compound; symmetry; theory; MAE per unit volume [MJ/m³]; magnetocrystalline anisotropy (MCA) [meV per magnetic atom]
ZnMnF4; P21/c; r2SCAN + SOC; 0.077; 0.036
KVCl₃; P6₃/mmc; r2SCAN + SOC; -0.070; -0.053